DFT results

With optB88-vdW, we obtain for Al on the Ir site in A15 Cr₃Ir (1 out of 8) a density of states within about 0.4 eV of the Fermi level of 1.294 states/eV per atom.

Calculations on the (100) surface of MgCu2SiS4 (I-42m) (5.4 Å film) with r2SCAN yield a mean distance to the nearest neighbour of 2.165 Å, a distance between the film's outermost nuclei of 5.297 Å and a shortest distance between two atoms of 2.060 Å.

With HSE06, we obtain for lanthanum tin antimonide (LaSn₂Sb) (#123) a density of states within about 0.4 eV of the Fermi level of 0.500 states/eV per atom.

With PBEsol, we obtain for Al₂As₄BIn₂P (#8) an energy of mixing from In2Al2BP5 and In2Al2BAs5 in the Cm structure of 22.52 meV/atom.

With BEEF-vdW, we obtain for Si on the Sb site in indium antimonide (InSb) (#156) (1 out of 18) (remark: doubtful) a substitution energy of 1.11 eV.

With r2SCAN, we obtain for the (110) surface of Ta2NbRu (Fm-3m) (6.8 Å film) a surface energy of 2.77 J/m2.

With PBEsol, we obtain for the (101) surface of Nb5AlSn2 (I4/mcm) (9.2 Å film) a surface energy of 2.03 J/m2.

Calculations on CaRhBi intermetallic (#62) with r2SCAN yield a density of states within about 0.4 eV of the Fermi level of 0.577 states/eV per atom.